Calculations on a single NH3 molecule on freestanding single-layer h-BN with a 13-atom pore of the three rings around one B, its 9 edge atoms each terminated by one H (in its physisorption well) with r2SCAN+rVV10 yield a distance of its centre of mass from the sheet's mid-plane of 1.73 Å, a lateral distance of its centre of mass from the defect's centre of 0.87 Å, an angle between the line from the molecule's N to the mean of its H and the normal that points away from the sheet of 15 degrees, a Bader charge of the molecule of 0.01 e, a shortest distance from the molecule's N to the sheet's H of 2.49 Å and a shortest distance from the molecule's H to the sheet's H of 2.44 Å.